Calculated properties

Calculations on the reaction O-Si(OH)(OEt)2* + H2O → O-Si(OH)2(OEt)* + EtOH (co-reactant's ligand exchange; following O-H* + Si(OEt)4 → O-Si(OEt)3* + EtOH and then O-Si(OEt)3* + H2O → O-Si(OH)(OEt)2* + EtOH; the grafted Si is bonded to one O of the surface) on α-cristobalite SiO₂(101) with a single-silanol density of 4.9 nm⁻² (computational cell spanning 1.63 nm^2) with HSE06-D3(BJ)//r2SCAN+rVV10 with a CCSD(T) cluster correction (remark: r2SCAN+rVV10 missed its lab check on barriers; a higher saddle may lie on the way) yield a reaction barrier with respect to the adsorbed initial state of 1.45 eV, a barrier height measured from the separated reactants of 0.71 eV and a reverse activation energy relative to the adsorbed products of 1.35 eV.